Computed values

r2SCAN+rVV10 predicts that Ba8Pd3Au intermetallic (space group No. 166) has an energy per unit area required to peel a layer from the bulk of 32.8 meV/Å^2, an E_exf of 202 meV atom⁻¹, a density of states D(EF) of the free-standing layer of 0.79 per eV per atom, a work function of the layer of 2.57 eV and a monolayer total magnetic moment of 1.32 μB per formula unit.
r2SCAN+rVV10 gives Eu(NO3)3 (space group No. 14) an energy per unit area required to peel a layer from the bulk of 14.0 meV/Å^2, an E_exf of 16 meV atom⁻¹, an ionisation energy of the monolayer of 8.23 eV and a monolayer electron affinity of 7.86 eV.
r2SCAN+rVV10 gives GaSe (gallium selenide) (space group No. 160) an energy per unit area required to peel a layer from the bulk of 15.0 meV/Å^2, an E_exf of 46 meV atom⁻¹, an ionisation energy of the monolayer of 6.07 eV and a monolayer electron affinity of 3.52 eV.
r2SCAN+rVV10 predicts that BaCaRhGa (space group R3m) has an energy per unit area required to peel a layer from the bulk of 40.2 meV/Å^2, an E_exf of 160 meV atom⁻¹, an exfoliation energy from a more stable stacking of 40.7 meV/Å^2, a density of states D(EF) of the free-standing layer of 0.81 per eV per atom and an electrostatic potential step across the monolayer of 0.20 eV.